Calculated properties

r2SCAN gives Pt₂ZnIn₂ (space group Immm) a plasma frequency of 6.88 eV, a rms Fermi velocity of 10.5 ×10⁵ m/s, a resistivity times mean free path of 11.5 ×10⁻¹⁶ Ω m², a lowest plasma frequency of 5.17 eV, a highest plasma frequency of 7.78 eV and a resistivity times mean free path along best axis of 8.82 ×10⁻¹⁶ Ω m².

r2SCAN predicts that Y₃Mg₂Ag₃ (space group Immm) has a plasma frequency of 3.93 eV, a rms Fermi velocity of 5.20 ×10⁵ m/s, a resistivity times mean free path of 18.1 ×10⁻¹⁶ Ω m², a lowest plasma frequency of 3.54 eV, a highest plasma frequency of 4.58 eV and a resistivity times mean free path along best axis of 14.4 ×10⁻¹⁶ Ω m².